Simulation summary

crystal; symmetry; system; functional; result
Li3MgN; P-3m1; -; DFT-r2SCAN; "density 1.30 g/cm^3; decomposition energy ΔEd (compound minus competing phases) 105 meV/atom; crystal binding energy relative to isolated atoms 2.61 eV/atom; D(EF) 0.19 per eV per atom"
BaAg4As2; Cmmm; spin polarisation off; DFT-r2SCAN; formation energy per atom -0.40 eV/atom
YSnSbO6; P312; -; a calculation of effective masses (r2SCAN on HSE06's structure, without spin-orbit coupling); "mean hole effective mass mh* 5.77 m_0; electron density-of-states effective mass 0.40 m_0; minimum directional electron effective mass 0.38 m_0; largest principal value of the conduction-band effective mass tensor 0.47 m_0; vertical energy gap from the conduction band edge to the next band up 3.19 eV; hole density-of-states effective mass 14.27 m_0"
SrAg2S2; P-3m1; -; DFT-r2SCAN; net magnetic moment μ 0.00 μB per atom
PbBrCl; Pnma; -; r2SCAN+rVV10; "wavenumber of the softest optical phonon 26 cm⁻¹; highest optical phonon frequency for q → 0 including the nonanalytic term 210 cm⁻¹; total width of the hyperbolic bands 126 cm⁻¹; lowest IR-active phonon frequency 36 cm⁻¹"
TiTaH4; P3m1; -; DFT-r2SCAN; "density 8.53 g/cm^3; decomposition energy ΔEd (compound minus competing phases) 61 meV/atom; crystal binding energy relative to isolated atoms 3.95 eV/atom; D(EF) 0.29 per eV per atom"
ThRhSi2; Cmcm; -; DFT-PBEsol; net magnetic moment μ 0.00 μB per atom
RbP4N7; Pnma; -; DFT-r2SCAN; cell volume per atom 12.0 Å³ per atom
MgVO2(PO4); P1; -; DFT-r2SCAN; net magnetic moment μ 0.00 μB per atom
K2Li2Th3P4; P3m1; -; r2SCAN+rVV10; formation energy per atom -1.14 eV/atom
NaCuHfSeS2; Cmcm; -; DFT-r2SCAN; net magnetic moment μ 0.00 μB per atom
NaCaAl4; F-43m; wavelength: 633, thickness: 10; DFT-PBEsol; "smallest eigenvalue of the plasma frequency tensor 6.44 eV; middle principal plasma frequency normalised by the highest 1; reflectance R at λ = 633 nm 65 %; plasmonic quality factor −ε1/ε2 at 633 nm 0.72; lightness in CIE L*a*b* colour space 81; a* value 4"